DFT results

Crystal & Space group & Theory & States at Fermi level with spin-orbit coupling [per eV per atom] & Cohesive energy with spin-orbit coupling [eV/atom] \\
\hline
TiTa$_2$Nb$_2$B$_6$ & Cmmm & r2SCAN & 0.18 & 7.24 \\